DFT results

Compound & Method & Shortest C-Ru distance (adsorbate C, surface Ru) [Å] & Shortest H-Ru distance (adsorbate H, surface Ru) [Å] & r_max(C–C), adsorbate-internal bonds [Å] & C-H bond length of the adsorbed species [Å] \\
\hline
cyclo[C(CH(CH3)2)CH2CH2C(CH3)CHCH]/Ru(0001) adsorption system & rev-vdW-DF2 & 2.16 & 1.91 & 1.54 & 1.15 \\